First-principles data

Ba2 Hf1 S4 (No. 139) | r2SCAN+rVV10 | energy separation to the next band at the valence band maximum 0.16 eV | smallest splitting between the lowest and next conduction bands near the conduction band minimum 0.93 eV | minimum direct VB1–VB2 splitting near the VBM 0.08 eV